First-principles data

r²SCAN gives Zr4Cu [I4/m] a mean Bader basin volume V_Bader of Zr of 21.0 Å³ and a mean Bader basin volume V_Bader of Cu of 20.2 Å³. r²SCAN+rVV10 gives NaSn3SbTe5 [#160] an in-plane electron effective mass m*_ab of 0.19 m0 and an electron mass parallel to the c-axis of 0.95 m0. HSE predicts that Ni3Rh2Se8 [#12] has a calculated electronic band gap of 0.00 eV. r²SCAN gives HfPdP [#189] (remark: metallic, and in good metals electrons carry most of the heat) a bulk/shear modulus ratio of 2.43, a longitudinal acoustic velocity of 4.92 km/s, a v_t of 2.54 km/s, a mean sound velocity v_m of 2.84 km/s, a Θ_D of 337 K and a minimum phonon thermal conductivity of 0.89 W/(m K). HSE predicts that Na2SrNp2O7 [#139] has a calculated lowest direct bandgap of 2.99 eV. r²SCAN+rVV10 predicts that BaLaAsO [Pmc21] has a mean Bader basin volume V_Bader of Ba of 31.3 Å³, a mean Bader basin volume V_Bader of La of 22.3 Å³, a mean Bader basin volume V_Bader of As of 46.2 Å³ and a mean Bader basin volume V_Bader of O of 18.1 Å³. r²SCAN+rVV10 predicts that La8Ge3SbTe4 [#166] has an enthalpy of formation of -1.56 eV/atom. r²SCAN predicts that Ba6Tc2ON6 [R-3] has a number of electrons in occupied 5p states per Ba atom of 5.9, a normalized first moment of the occupied Ba 5p projected density of states about E_F of -13.91 eV, a number of electrons in occupied 4d states per Tc atom of 5.0, a normalized first moment of the occupied Tc 4d projected density of states about E_F of -4.56 eV, a number of electrons in occupied 2p states per O atom of 5.3 and a normalized first moment of the occupied O 2p projected density of states about E_F of -3.80 eV.